When holes in the valence band of chalcopyrite ZnGeAs2 is calculated with HSE06 with spin–orbit coupling, the Seebeck coefficient α for a doping density of 1e+18/cm³ at 300 K is 392 μV/K, the Seebeck coefficient α for a doping density of 1e+19/cm³ at 300 K is 218 μV/K, the Seebeck coefficient α for a doping density of 1e+20/cm³ at 300 K is 93 μV/K and the Seebeck coefficient α for a doping density of 1e+21/cm³ at 300 K is 36 μV/K. When electrons in Sr2PtTiO6 [I4/m] is calculated with HSE06 with spin–orbit coupling, the Seebeck coefficient α for a doping density of 1e+18/cm³ at 300 K is -534 μV/K, the Seebeck coefficient α for a doping density of 1e+19/cm³ at 300 K is -337 μV/K, the Seebeck coefficient α for a doping density of 1e+20/cm³ at 300 K is -154 μV/K and the Seebeck coefficient α for a doping density of 1e+21/cm³ at 300 K is -56 μV/K. When holes in the valence band of orthorhombic AgMg2F5 [#63] is calculated with r2SCAN with spin–orbit coupling, the Seebeck coefficient α for a doping density of 1e+18/cm³ at 300 K is 750 μV/K, the Seebeck coefficient α for a doping density of 1e+19/cm³ at 300 K is 552 μV/K, the Seebeck coefficient α for a doping density of 1e+20/cm³ at 300 K is 354 μV/K and the Seebeck coefficient α for a doping density of 1e+21/cm³ at 300 K is 159 μV/K. We ran HSE06 with spin–orbit coupling on conduction-band electrons in tetragonal B2AsP [#122] and found that its Seebeck coefficient α for a doping density of 1e+18/cm³ at 300 K is -473 μV/K, its Seebeck coefficient α for a doping density of 1e+19/cm³ at 300 K is -284 μV/K, its Seebeck coefficient α for a doping density of 1e+20/cm³ at 300 K is -135 μV/K and its Seebeck coefficient α for a doping density of 1e+21/cm³ at 300 K is -38 μV/K. When holes in the valence band of tetragonal BeZnGe2As4 [#82] is calculated with HSE06 with spin–orbit coupling, the Seebeck coefficient α for a doping density of 1e+18/cm³ at 300 K is 422 μV/K, the Seebeck coefficient α for a doping density of 1e+19/cm³ at 300 K is 236 μV/K, the Seebeck coefficient α for a doping density of 1e+20/cm³ at 300 K is 96 μV/K and the Seebeck coefficient α for a doping density of 1e+21/cm³ at 300 K is 35 μV/K. We ran HSE06 with spin–orbit coupling on holes in the valence band of triclinic Cu2ZnSnSeS3 [#1] and found that its Seebeck coefficient α for a doping density of 1e+18/cm³ at 300 K is 528 μV/K, its Seebeck coefficient α for a doping density of 1e+19/cm³ at 300 K is 337 μV/K, its Seebeck coefficient α for a doping density of 1e+20/cm³ at 300 K is 176 μV/K and its Seebeck coefficient α for a doping density of 1e+21/cm³ at 300 K is 63 μV/K. When conduction-band electrons in tetragonal Y2MgGe2 [#127] is calculated with HSE06 with spin–orbit coupling, the Seebeck coefficient α for a doping density of 1e+18/cm³ at 300 K is 1 μV/K, the Seebeck coefficient α for a doping density of 1e+19/cm³ at 300 K is 1 μV/K, the Seebeck coefficient α for a doping density of 1e+20/cm³ at 300 K is 1 μV/K and the Seebeck coefficient α for a doping density of 1e+21/cm³ at 300 K is 3 μV/K. We ran r2SCAN with spin–orbit coupling on holes in the valence band of monoclinic KH3PO3F [#14] (remark: The holes are so heavy that they may hop rather than move in bands, which the calculation assumes) and found that its Seebeck coefficient α for a doping density of 1e+18/cm³ at 300 K is 744 μV/K, its Seebeck coefficient α for a doping density of 1e+19/cm³ at 300 K is 546 μV/K, its Seebeck coefficient α for a doping density of 1e+20/cm³ at 300 K is 347 μV/K and its Seebeck coefficient α for a doping density of 1e+21/cm³ at 300 K is 146 μV/K. When conduction-band electrons in cubic CuSc5S8 [#216] is calculated with HSE06 with spin–orbit coupling, the Seebeck coefficient α for a doping density of 1e+18/cm³ at 300 K is -529 μV/K, the Seebeck coefficient α for a doping density of 1e+19/cm³ at 300 K is -334 μV/K, the Seebeck coefficient α for a doping density of 1e+20/cm³ at 300 K is -162 μV/K and the Seebeck coefficient α for a doping density of 1e+21/cm³ at 300 K is -47 μV/K. We ran r2SCAN with spin–orbit coupling on electrons in In7AlAs8 [F-43m] (remark: The undoped crystal's own electrons and holes change the coefficient by 10 μV/K or more up to 10¹⁸ per cm³ at 900 K, and the second set's often at heavier doping and lower temperature too. Those values hang on the gap, and on giving electrons and holes the same relaxation time. r2SCAN usually makes a gap too narrow. HSE06 gives these bands a gap of 0.63 eV) and found that its Seebeck coefficient α for a doping density of 1e+18/cm³ at 300 K is -100 μV/K and its Seebeck coefficient α for a doping density of 1e+19/cm³ at 300 K is -35 μV/K. We ran r2SCAN with spin–orbit coupling on holes in the valence band of rhombohedral Lu2O3 [#167] and found that its Seebeck coefficient α for a doping density of 1e+18/cm³ at 300 K is 668 μV/K, its Seebeck coefficient α for a doping density of 1e+19/cm³ at 300 K is 471 μV/K, its Seebeck coefficient α for a doping density of 1e+20/cm³ at 300 K is 282 μV/K and its Seebeck coefficient α for a doping density of 1e+21/cm³ at 300 K is 132 μV/K. We ran r2SCAN with spin–orbit coupling on holes in Sr2CaMoO6 [Fm-3m] and found that its Seebeck coefficient α for a doping density of 1e+18/cm³ at 300 K is 743 μV/K, its Seebeck coefficient α for a doping density of 1e+19/cm³ at 300 K is 545 μV/K, its Seebeck coefficient α for a doping density of 1e+20/cm³ at 300 K is 349 μV/K and its Seebeck coefficient α for a doping density of 1e+21/cm³ at 300 K is 166 μV/K. When holes in the valence band of tetragonal YNbO4 is calculated with HSE06 with spin–orbit coupling, the Seebeck coefficient α for a doping density of 1e+18/cm³ at 300 K is 730 μV/K, the Seebeck coefficient α for a doping density of 1e+19/cm³ at 300 K is 532 μV/K, the Seebeck coefficient α for a doping density of 1e+20/cm³ at 300 K is 336 μV/K and the Seebeck coefficient α for a doping density of 1e+21/cm³ at 300 K is 156 μV/K. We ran r2SCAN with spin–orbit coupling on conduction-band electrons in monoclinic SrGe2O5 [#15] and found that its Seebeck coefficient α for a doping density of 1e+18/cm³ at 300 K is -359 μV/K, its Seebeck coefficient α for a doping density of 1e+19/cm³ at 300 K is -173 μV/K and its Seebeck coefficient α for a doping density of 1e+20/cm³ at 300 K is -50 μV/K. When conduction-band electrons in zinc-blende BeO is calculated with r2SCAN with spin–orbit coupling, the Seebeck coefficient α for a doping density of 1e+18/cm³ at 300 K is -496 μV/K, the Seebeck coefficient α for a doping density of 1e+19/cm³ at 300 K is -300 μV/K, the Seebeck coefficient α for a doping density of 1e+20/cm³ at 300 K is -125 μV/K and the Seebeck coefficient α for a doping density of 1e+21/cm³ at 300 K is -31 μV/K. When holes in the valence band of orthorhombic Ru2Si3 [#60] is calculated with HSE06 with spin–orbit coupling, the Seebeck coefficient α for a doping density of 1e+18/cm³ at 300 K is 340 μV/K, the Seebeck coefficient α for a doping density of 1e+19/cm³ at 300 K is 158 μV/K and the Seebeck coefficient α for a doping density of 1e+20/cm³ at 300 K is 46 μV/K.